First-principles data

When a (100) slab of MgPd$_5$Zn$_2$ [I4/mmm] (6.1 Å slab) is calculated with vdW-DF-C09 (remark: doubtful), the density of states within about 0.2 eV of the Fermi energy is 0.324 states/eV per atom.
When neutral antisite palladium on the magnesium sublattice ($\mathrm{Pd_{Mg}}$) in Mg$_2$HfPd$_9$ [P4/mmm] (48-site supercell) is calculated with DFT (r2SCAN), the mean outward NN displacement Δr around the defect is -0.013 angstrom and the maximum host-atom displacement is 0.031 angstrom.
When a copper substitutional on hafnium ($\mathrm{Cu_{Hf}}$) in cotunnite HfO$_2$ (25% Cu doping) is calculated with LDA+U, the net magnetic moment of the simulation cell (spin only) is 1.085 Bohr magnetons and the maximum local spin moment is 0.566 Bohr magnetons.
We ran r2SCAN+rVV10 on a neutral vacancy on the sodium sublattice ($\mathrm{V_{Na}}$) in Na$_2$Pd$_3$O$_4$ [Immm] (36 atoms per supercell, pure elements as reference) and found that its formation energy E$_f$ is 2.57 eV.
We ran LC-ωPBE on MgHg$_2$Se$_3$ [Cm] and found that its calculated bandgap is 5.51 eV.
We ran DFT (PBEsol) on IrPdZnSn [I$\bar{4}$m2] (remark: without LO-TO splitting) and found that its highest-frequency Γ mode without LO–TO splitting is 186 cm-1.
When YbCu4In [F-43m] is calculated with r2SCAN-L, the density of states within about 0.4 eV of the Fermi energy is 0.456 states/eV per atom.
When Cd$_2$AgInS$_4$ [Cm] is calculated with DFT (r2SCAN), the mass per unit volume is 4.769 g/cm^3, the average nearest-neighbor distance is 2.489 angstrom, the a-axis lattice constant is 15.14 angstrom, the b is 4.132 angstrom, the lattice constant c is 7.196 angstrom and the angle between the a and c axes of the conventional cell is 117.1 °.
When the (001) surface of Ga2Al [P4/mmm] (12.2 Å film) is calculated with r2SCAN+D3(BJ), the E$_{surf}$ is 0.75 J/m2.
We ran DFT (PBEsol) on MgHfPt$_2$SbAs [Fdd2] and found that its formation energy is -0.82 eV per atom.
We ran SOGGA on RuO2 [Pa-3] and found that its density of states within about 0.4 eV of the Fermi energy is 0.544 states/eV per atom.
When a (10$\bar{1}$0) slab of TiMn$_2$O$_6$ [P$\bar{3}$1m] (12.4 Å slab) is calculated with DFT (r2SCAN) (remark: not the ground state), the net magnetization is 0.67 μB per atom.